Computed values

LAK on r2SCAN geometries gives an H atom (neighbours Ga at 1.52 Å (which has 3 O); nearest O at 2.22 and 2.63 Å) at an O vacancy holding one H (charge -1; as H on metal; the missing O was bonded to 2 In and 2 Ga; nearest metals In at 1.8 Å, Ga at 2.0 Å, In at 2.1 Å, Ga at 2.5 Å and Ga at 3.7 Å) in amorphous ternary oxide containing indium and gallium in a mole ratio of 1 to 2 (remark: such values missed their lab check, which had only other elements; a learned potential made the glass; metals trap two of the electrons, and in HSE06 such forms are almost never as stable as charge +1) a ²H quadrupole coupling constant C_Q of 0.094 MHz and an asymmetry parameter of the nuclear quadrupole interaction of 0.04.